First-principles data

With r2SCAN meta-GGA, we obtain for the strontium platinum gallium germanide Sr2Pt4GaGe3 (space group P-4m2) a mean Sr Bader volume of 17.6 Å^3, a mean Pt Bader volume of 24.4 Å^3, a mean Ga Bader volume of 14.7 Å^3 and a mean Ge Bader volume of 16.4 Å^3.
Calculations on GeAsTe3 (space group P21/m) with r²SCAN+rVV10 yield a mean Ge Bader volume of 18.4 Å^3, a mean As Bader volume of 20.1 Å^3 and a mean Te Bader volume of 34.9 Å^3.
With r2SCAN meta-GGA, we obtain for the yttrium iridium platinum silicide Y2Ir3PtSi4 (space group P-4m2) a mean Y Bader volume of 14.3 Å^3, a mean Ir Bader volume of 24.4 Å^3, a mean Pt Bader volume of 21.5 Å^3 and a mean Si Bader volume of 10.8 Å^3.
With r²SCAN+rVV10, we obtain for BaSb2Te4 (space group Fdd2) a mean Ba Bader volume of 28.4 Å^3, a mean Sb Bader volume of 28.4 Å^3 and a mean Te Bader volume of 42.4 Å^3.